Calculations on the (Cl_C–O_i) defect complex in 4H-SiC (4H polytype, charge +1, Cs symmetry, atom: the defect's O, with 2 Si as neighbours) with DFT-r2SCAN (remark: the structure may be metastable in r2SCAN; may depend on the cell's size and k-points) yield a Si-O-Si angle of 172 °.